Computed values

strontium gallium rhodium oxide Sr3GaRhO6 (space group R-3c, #167)
functional: r2SCAN meta-GGA
frequency of the strongest IR mode: 570 1/cm
absolute infrared intensity of the most intense band: 1430 km/mol
infrared intensity sum: 6261 km/mol
highest LO frequency of the IR-active modes: 640 1/cm

GeP7 (space group P21/c, #14)
functional: r2SCAN+SOC
remark: The undoped crystal's own electrons and holes change the coefficient by 10 μV/K or more up to 10¹⁹ per cm³ at 900 K, and the second set's often at heavier doping and lower temperature too. Those values hang on the gap, and on giving electrons and holes the same relaxation time. r2SCAN usually makes a gap too narrow. HSE06 gives these bands a gap of 1.12 eV
n_i at 600 K: 5.8e+16 cm⁻³
n_i at 900 K: 1.4e+18 cm⁻³